| Formula | Space group | System | observed | Theory | Remark | Ionisation energy [eV] |
|---|---|---|---|---|---|---|
| Ga6Se3Te2S | - | ultrathin sheet | - | SCAN | doubtful | 6.0 |
| MgZnO2 | P3m1, #156 | (11-20) surface plane, 4.9 Å thick film | - | DFT-LDA | - | 6.0 |
| tetragonal ZrO2 | - | (100) surface plane, 10.7 Å thick film | - | SCAN | - | 5.9 |
| WS3 | P4/ncc, #130 | ultrathin sheet, 2L | - | HSE06@PBE | - | 5.9 |
| AlN | Fm-3m, #225 | (110) surface plane, 7.2 Å thick film | AlN (P63mc): ionisation energy = 9.5 eV (air-exposed epitaxial film, unchanged after sputter and anneal, synchrotron ARUPS) | PBE+D4 | - | 4.6 |
| BiTaO4 | I4_1/amd, #141 | (110) surface plane, 10.5 Å thick film | - | HSE06@PBE | - | 8.3 |
| GeSiO4 | P21/c | (010) surface, 4.4 Å film | - | PBE0+D3(BJ) | - | 10.3 |
| Al2SeS | P63mc | sheet, 2 layers | - | HSE | doubtful | 6.3 |
| GeSi2N4 | P2_1/m, #11 | (010) surface plane, 4.4 Å thick film | - | PBE0@PBE | - | 7.2 |
| CsI | Fm-3m | (001) surface, 11.7 Å film | CsI (Pm-3m): ionisation energy = 6.4 eV (photoemission threshold) | DFT-LDA | - | 5.6 |
| MgGeO3 | C2/m, #12 | (100) surface plane, 18.5 Å thick film | - | GGA-PBE | - | 7.9 |
| ST12 Ge | - | (001) surface plane, 7.1 Å slab, dangling bonds saturated with H | - | DFT-LDA | - | 4.8 |